amorphous Nb51Ta17Ti12Te20 oxide; r²SCAN with HSE06's shift (remark: a learned potential made the glass); calculated Tauc band gap: 3.842 eV; refractive index (633 nm): 2.180
non-crystalline Zr-Ti-O (cation ratio Zr:Ti = 60:40); r²SCAN+rVV10 (remark: a learned potential made the glass; this method failed its lab check; its conductivities tend to be low); diffuson thermal conductivity (Allen-Feldman) at 300 K: 1.06 W m-1 K-1; 300 K thermal diffusivity: 0.414 mm²/s